Simulation summary

lead beryllium oxide (Pb2BeO3) (space group R32) by r²SCAN => cell volume per atom 20.4 A^3/atom
ordered Ba0.5Ca0.5Cl4 (space group P-1) by r2SCAN+rVV10 => cell volume per atom 28.5 A^3/atom
NaCaTi2VSiO10 (space group P1) by r2SCANh => cell volume per atom 11.9 A^3/atom
technetium hydride (TcH) (space group Fm-3m) by r²SCAN => cell volume per atom 8.0 A^3/atom